DFT results

We ran HSE06 on the (11-20) surface of TaVB4 (P6/mmm) (7.6 Å film) (remark: doubtful: it includes the strain energy of another functional's geometry) and found that its surface formation energy is 2.9 J/m2.

When a (11-20)-oriented surface of magnesium mercury zinc sulfide (MgHgZn$_{2}$S$_{4}$) (R3m) (film thickness 5.9 Å) is calculated with HSE06, the surface formation energy is 0.4 J/m2.